Al(N(CH3)2)Cl adsorbed on Al/Ir-terminated IrAl(110) | rev-vdW-DF2 | shortest adsorbate-to-substrate Al–Ir bond distance 2.54 Å | shortest Al(adsorbate)–Al(surface) bond length 2.69 Å | shortest adsorbate-to-substrate N–Al bond distance 2.03 Å | aluminum–nitrogen bond length in the adsorbate 1.93 Å | carbon–nitrogen bond length in the adsorbate 1.48 Å | aluminum–chlorine bond length in the adsorbate 2.13 Å